Simulation summary

Task: estimate the GFN1-xTB (tight binding) result for zinc-blende SiGe (pressure: 2 GPa).
Answer: calculated smallest direct gap 1.847 eV

When unstrained ZnSe (F-43m) is measured, the band gap is 2.71 eV (direct).
Task: estimate the PBE result for zinc-blende ZnSe ((001) in-plane biaxial strain of -1.5%).
Answer: calculated smallest direct gap 1.154 eV